formula  symmetry  theory  V/N [Å^3/atom]
Ag3SiCl2F6  C2/m  r²SCAN  15
Pr3Al4AmO12  C2  r²SCAN  11
La8RhAg2  C2/m  r²SCAN  31
Cd2FeSbO6  R3  r2SCAN+U  12
strontium hafnium sulfide  R3c  r²SCAN  24
NaLiCrCl6  P312  r2SCAN+U  22
Fe5C2  C2/c  r²SCAN  9
Ga3AsTeSe2  Cm  r2SCAN+rVV10  25